Computed values

* rutile-phase TiO2 containing 2 Al and 1 Mo in place of Ti atoms per 16 formula units, minimum-energy configuration among those examined, no residual stress, sp. gr. Cm: DD-PBE0 on r2SCAN+rVV10 geometries (remark: not checked against measurements) computed band gap Eg 2.9 eV
* AlN:Mg,Zr (8.33 and 8.33 cat%, respectively), layered hexagonal structure with the layers fixed flat, film constrained in plane to the (0001) net of the wurtzite phase, equibiaxial strain -1%, alloy modeled by one Al40Mg4Zr4N48 SQS: r2SCAN+rVV10 (remark: the same calculation in HSE06 missed its lab check) computed band gap Eg (counting any defect levels) 2.0 eV
* Pca2₁ ZrO2, (011) epitaxial film, in-plane biaxial strain +3%: HSE06 on r2SCAN+rVV10 geometries (remark: not checked against measurements) computed band gap Eg 5.5 eV
* polar orthorhombic (Pca21) HfO2 with Be on 3.12% of the cation sites and compensating vacancies on 1.56% of the O sites, clamped to the polar phase's (111) plane at 0% biaxial strain, in its own lowest orientation, one quasi-random Hf31BeO63 cell: r2SCAN (remark: not checked against measurements) computed band gap Eg (counting any defect levels) 4.3 eV
* layered hexagonal (held flat) AlN with C on 2.08% of the anion sites and O on 2.08% of the anion sites, stress-free, Al48CN46O cell: r2SCAN (remark: the same calculation in HSE06 missed its lab check) computed band gap Eg (counting any defect levels) 3.9 eV
* N-doped Pca2₁ HfO2 with N substituting on 3.12% of the anion sublattice and compensating O vacancies on 1.56% of O sites, film normal (001), -2% biaxial strain, Hf32O61N2 supercell, collective polarization reversal through Pbcm (No. 57), oxygen crossing the cation planes: HSE06 on r2SCAN+rVV10 geometries computed band gap Eg (at the transition state) 4.4 eV
* PtSSe(Se-Pt-S)/HfS2 in AbC AbC stacking, PtSSe on top and its atoms listed from the bottom, stacking written from the bottom layer up, anion sites capitalized, lattice mismatch fully accommodated by strain: HSE06 on r2SCAN+rVV10 geometries (remark: not checked against measurements) computed band gap Eg 1.2 eV
* antipolar orthorhombic (Pbca) ZrO2 with Al on 6.25% of the cation sites and compensating vacancies on 1.56% of the O sites, the dopants filling adjacent cation planes in turn normal to the polar phase's b axis, relaxed lattice, Zr30Al2O63 simulation cell: HSE06 on r2SCAN+rVV10 geometries (remark: not checked against measurements) computed band gap Eg (counting any defect levels) 5.2 eV
* polar Pca2₁ phase of Hf0.5Zr0.5O2 with 3.12 cat.% Sr and compensating vacancies on 1.56% of O sites, uniform cation-plane-crossing switching path through Pbcm (oxygen crosses), (001) film, ε_biax = 0%, one quasirandom Zr16Hf15SrO63 cell: HSE06 on r2SCAN+rVV10 geometries computed band gap Eg (at the transition state) 4.9 eV
* parallel bilayer of CdI2-type ZnBr2 in AbC BcA stacking, bottom-up stacking notation, uppercase anions: LDA (remark: not checked against measurements) computed band gap Eg 3.1 eV
* tetragonal (P42/nmc) ZrO2 with Ce on 6.25% of the cation sites, clamped to the polar phase's (001) plane at +2% biaxial strain, in its own lowest orientation, one quasi-random Zr30Ce2O64 cell: r2SCAN+rVV10 (remark: not checked against measurements; the tetragonal cell is distorted, and is tetragonal only on average) computed band gap Eg (counting any defect levels) 2.6 eV
* zinc blende Zn0.67Mg0.33O with Si on 2.08% of the cation sites and compensating vacancies on 2.08% of the cation sites, stress-free, one quasi-random Zn30Mg16SiO48 cell: HSE06 on r2SCAN+rVV10 geometries (remark: this method missed its lab check) computed band gap Eg (counting any defect levels) 2.8 eV